Simulation summary

AuInS2 [P3m1] | MACE-MPA-0 (machine-learned potential) | minimum optical phonon frequency ω_min at the Γ point (imaginary modes negative) 16.45 cm^-1